DFT results

crystal & space group & system & method & remark & result \\
\hline
the reaction CH3CCH3* → CH3CCH2* + H* on W(110) & - & - & rev-vdW-DF2 & this method missed its lab check & activation barrier from the adsorbed reactant 0.02 eV \\
GaN:As (wurtzite, 8.33% of anion sites substituted) & - & fully relaxed Ga$_{48}$N$_{44}$As$_4$ supercell & GGA-PBEsol & not checked against measurements & electromechanical coupling kt² 1.4 % \\
B–O hydrolysis assisted by H$_3$PO$_4$(aq) in borosilicate glass modeled as the BF$_2$–OSi(OH)$_3$ cluster & - & 3 added explicit waters, c(etchant) = 1 mol/L, along the associative path & ωB97M-V/SMD//B3LYP-D4 & this method missed its lab check & gas-phase electronic part of the Gibbs energy barrier at 25 °C 19.0 kJ/mol; continuum solvation part of the Gibbs energy barrier at 25 °C 22.0 kJ/mol; zero-point part of the Gibbs energy barrier at 25 °C -0.6 kJ/mol; thermal enthalpy part of the Gibbs energy barrier at 25 °C 1.0 kJ/mol; entropic (-TΔS) part of the Gibbs energy barrier at 25 °C -3.0 kJ/mol \\
amorphous mixed oxide of indium, gallium and zinc in the atomic proportions 4:1:1 & - & O atom (neighbours Zn at 1.93 Å (which has 4 O), Zn at 1.94 Å (4 O), In at 2.01 Å (5 O), Zn at 2.16 Å (5 O)), defect-free, melt-quenched sample 1, broadened by 1 eV, energy scale aligned to the experimental peak of ZnO & r²SCAN with half a core hole & not checked against measurements; a learned potential made the glass & peak cross-section of the O K-edge absorption (1st of 4 peaks) 1.04 Mb; peak cross-section of the O K-edge absorption (2nd of 4 peaks) 0.88 Mb; peak cross-section of the O K-edge absorption (3rd of 4 peaks) 0.87 Mb; peak cross-section of the O K-edge absorption (4th of 4 peaks) 0.56 Mb \\
amorphous mixed oxide of indium, gallium and zinc in the atomic proportions 4:2:3 & - & In atom (bonded to 6 O; 3.13 Å from the defect) at interstitial H (charge -1; as H on metal; nearest metals Zn at 1.6 Å, In at 2.1 Å, In at 2.9 Å, In at 3.0 Å and In at 3.1 Å) & r²SCAN & such values missed their lab check, which had only other elements; a learned potential made the glass; usually not the lowest form at this charge & quadrupole coupling C_Q of ¹¹⁵In 142 MHz; field-gradient asymmetry η 0.64 \\
SiClI$_2$* → SiI$_2$* + Cl* on the Si-terminated Mo$_3$Si(110) surface & - & - & optB88-vdW//rev-vdW-DF2 & not checked against measurements & reaction energy (each species adsorbed separately) 0.23 eV \\
P at the Σ11 [1$\bar{1}$0] symmetric tilt grain boundary with (113) boundary plane in fcc Rh & - & interstitial solute, areal density 2.78 nm⁻² & PBEsol + Landauer transport & the same calculation in r2SCAN missed its lab check on pure metals' clean boundaries; may not be converged & specific resistance added to the clean boundary's 0.090 fΩ m²; specific resistance 0.291 fΩ m²; mean electron reflection probability 40.6 %; Landauer conductance per area 1.394 ×10¹⁵ S/m² \\
clean (100)-oriented TiN surface & - & reaction [C4H9S]* + Ru(PhEt)(Et-chd) → [C4H9S]Ru(PhEt)* + Et-chd (Ru(PhEt)(Et-chd) = (1-ethyl-1,4-cyclohexadiene)(ethylbenzene)ruthenium) at a full inhibitor layer of butanethiol (bound by BuSH → C4H9S* + ½ H2; 5.6 per nm²), less one molecule per cell,, in-plane cell area 1.78 nm², pressure of the gas 10 Pa & transition-state theory on optB88-vdW//r²SCAN+rVV10 & not checked against measurements; from a constrained structure, not a true saddle; its electronic state is in doubt; the final products' energy is unknown; the reference layer relaxed to a lower form; with estimated vibrations & log10 of the net rate per site in s⁻¹, ignoring competing reactions (150 °C) -44.2; log10 of the net rate per site in s⁻¹, ignoring competing reactions (250 °C) -36.0; log10 of the net rate per site in s⁻¹, ignoring competing reactions (350 °C) -30.4 \\
ferroelectric o-phase (Pca21) Hf$_{0.5}$Zr$_{0.5}$O$_2$ (111) layer between two grounded Ru (0001) contacts & - & abrupt monodomain MFM stack, ordered alloy of 10 cation layers, hcp Ru strained to the ferroelectric's lattice, P with respect to cubic fluorite & TASK on r²SCAN+rVV10 geometries & the same calculation in r2SCAN+rVV10 missed its lab check; includes any change in the interface's bonding & change in the electron barrier on polarization switching (pointing away from the electrode minus toward it) -0.25 eV \\
hydroxylated monoclinic ZrO2(-111), with 4.5 bridging OH per nm² & - & reaction O-Zr(NMe2)3* → O-Zr(NMe2)(NMeCH2)* + HNMe2 (hydrogen transfer between ligands; following O-H* + Zr(NMe2)4 → O-Zr(NMe2)3* + HNMe2; the grafted Zr is bonded to two O of the surface), 1.33 nm² cell & transition-state theory on HSE06-D3(BJ)//r²SCAN+rVV10 & not checked against measurements; the products lie above the transition state & log10 of the rate constant of crossing the barrier in s⁻¹ (100 °C) -7.4; log10 of the rate constant of crossing the barrier in s⁻¹ (200 °C) -3.2; log10 of the rate constant of crossing the barrier in s⁻¹ (300 °C) -0.4; log10 of the rate constant of crossing the barrier in s⁻¹ (400 °C) 1.5 \\
Si(100)-(2×1), with one OH and one H on each dimer, and every OH on the same side of the row versus amorphous HfO2 with 6.7 OH per nm² & - & initial uptake of MoO2Cl2 after the inhibitor butanethiol (100 Pa; a layer with a one-molecule gap in each cell wherever it stays), precursor at 10 Pa & transition-state theory on optB88-vdW//r²SCAN+rVV10 (no better than guessing on published processes) & r2SCAN+rVV10 missed its lab check on sticking probabilities; first steps on ideal surfaces, not a film's selectivity; one patch of a glass that a learned potential made; this approach missed its lab check on selectivity & log10 of the uptake rate on hydroxylated Si over that on HfO2 (250 °C) -2.4 \\
(001)-oriented polar orthorhombic Hf$_{0.5}$Zr$_{0.5}$O$_2$ (space group Pca2_1) between short-circuited titanium-terminated TiN(111) electrodes & - & 8 cation planes thick, ordered alloy, rock-salt TiN strained to fit the film, abrupt single-domain model, polarization counted from cubic fluorite, with 1/2 N added for each outermost cation at its top interface, at the bottom electrode & RPBE on r²SCAN+rVV10 geometries & the same calculation in r2SCAN+rVV10 missed its lab check; a band edge is near the Fermi level in r2SCAN+rVV10, so carriers may spill into the film; includes any change in the interface's bonding & change in the electron barrier on polarization switching (pointing away from the electrode minus toward it) 0.31 eV \\
aqueous cleavage of the Si-Si bond of SiF-Si across the dimer of a nine-atom cage cut from Si(100) and capped with H (a cluster model of silicon) by HF & - & 3 added explicit waters, c(etchant) = 1 mol/L, along the associative path & ωB97M-V/C-PCM//B3LYP-D4 & this method missed its lab check; in ωB97M-V/SMD it lies below a neighboring minimum, so is no barrier from that side & Gibbs energy of the third transition state relative to the separated reactants (H transfer, 25 °C) 61.8 kJ/mol \\
Si_C near the 4H-SiC(11$\bar{2}$0)/SiO$_2$ interface & - & 3.7 Å into the 4H-SiC from interface 2, at a site bonded to 4 Si, Fermi level at the VBM of 4H-SiC, against Si and graphite & HSE & one site in one model; includes a wider rearrangement of the stack; not converged with the cell's size; its depth differs with its charge; not checked against measurements & formation energy (charge +4) -0.87 eV; formation energy (charge +3) -0.07 eV; formation energy (charge +2) 0.78 eV \\
gaseous BHF2 & - & name: difluoroborane & r²SCAN-D4//ωB97X-D3(BJ) & not checked against measurements; DFT may falsely share the charge between the ion's pieces & adiabatic ionization energy (the cation is much stretched) 12.63 eV \\
dissociative ionization of gas-phase GaFI by electron impact to give GaI⁺ + F + 2e⁻ & - & - & ωB97M-V//ωB97X-D3(BJ) & not checked against measurements & thermochemical threshold energy at 0 K 12.30 eV \\
Σ55 (756)[11-2] symmetric tilt grain boundary in bcc Mo & - & - & GGA-PBEsol & the same calculation in r2SCAN missed its lab check & grain boundary energy 2.056 J/m² \\
Ti2CN & I41/amd & Co on N's site, an ordered alloy & r²SCAN & - & Bader charge of Co -1.16 e; magnetic moment of Co 0.0 μB; relaxation volume 8.9 Å³; shortest Co-Ti distance 2.25 Å \\
amorphous SiO2 with 4.1 OH per nm² & - & etch step (*O)2SiF2 + HF(g) + HF(g) → (*O)SiF3 + *OH + HF(g) (HF breaking the Si-O back bond, with a second HF as the proton's relay), at a site where one Si atom starts bonded to F at 1.58, F at 1.58, O at 1.59, O at 1.61 Å, 1.45 nm² cell & ωB97M-V//r²SCAN+rVV10 & r2SCAN+rVV10 missed its lab check on barriers; a better way to the gas may need less; one patch of a glass that a learned potential made; one site of one small amorphous model; the reference surface relaxed to a lower form; the surface is metastable, as it has a lower form & overall barrier (largest rise from any state to a later one, desorption included) 0.94 eV \\
two-layer heterostack of H-WSTe atop WSe$_2$ with an AbA CbC stacking sequence and Te below and S above the upper layer's W plane & - & anion positions in capital letters, lowest plane first, strained to remove the lattice mismatch & optB86b-vdW & not checked against measurements & valence band maximum relative to the vacuum above -5.971 eV; conduction band minimum relative to the vacuum above -5.040 eV \\
surface reaction NH$_3$* + O* ⟶ NH$_2$* + OH* on the Ir(111) slab & - & - & r²SCAN+rVV10//rev-vdW-DF2 & not checked against measurements & reaction energy (each species adsorbed separately) 0.54 eV \\
cubic BP & - & molybdenum-on-boron substitution, q = -1, defect density 1×10²⁰ cm⁻³, without phonon-carrier scattering & PBEsol (partly with r²SCAN force constants) + T-matrix and Boltzmann transport & the same calculation in r2SCAN missed its lab check on dopants that give free carriers; from a small supercell, whose images affect the defect strongly & lattice thermal conductivity at 300 K (with only the defect's mass change) 151 W/(m K); lattice thermal conductivity at 300 K (with only the defect's force-constant change) 218 W/(m K) \\
elementary step Al(C$_2$H$_5$)$_3$* → Al(C$_2$H$_5$)$_2$* + C$_2$H$_5$* over the Al termination of θ-CuAl$_2$(001) in the presence of 2.2 preadsorbed acac ligands per nm² & - & 1.83 nm² cell, acac: acetylacetonate & harmonic transition-state theory on RPBE//rev-vdW-DF2 & the surface itself rearranges; the layer rearranges into a higher form than its reference, and a lower one may exist; the layer has a lower arrangement that the search missed; only an estimate, as no saddle converged; may be too fast, as any rise to the separated fragments isn't counted; the reactant is unbound in this method, so this means little & log10 of the forward rate constant in s⁻¹ (200 °C) 0.2; log10 of the forward rate constant in s⁻¹ (300 °C) 2.1; log10 of the forward rate constant in s⁻¹ (400 °C) 3.5 \\
amorphous mixed oxide of indium, gallium and zinc in the atomic proportions 2:1:2 & - & In atom (neighbours O at 2.10, 2.12, 2.15, 2.24 and 2.32 Å; nearest metal Zn at 2.99 Å; 3.68 Å from the defect) at interstitial H (charge 0; as H on metal; nearest metals Zn at 1.7 Å, Zn at 1.8 Å, In at 2.9 Å, In at 3.3 Å and In at 3.5 Å) & HSE06 on r²SCAN geometries & a learned potential made the glass; the structure isn't a minimum in HSE06; this form is never the stable one in HSE06 & net s spin on the atom (in its PAW sphere) -0.001 electrons; net p spin on the atom (in its PAW sphere) -0.001 electrons; net d spin on the atom (in its PAW sphere) 0.000 electrons \\